Simulation summary

ZnMgO2 (P4/mmm, no. 123), biaxial ε∥ = +0.8%, (110) plane by PBEsol (remark: without LO-TO splitting) => highest Γ-point phonon frequency 483 cm-1
TaN (P6_3/mmc, no. 194) by r2SCAN (remark: without LO-TO splitting) => highest Γ-point phonon frequency 683 cm-1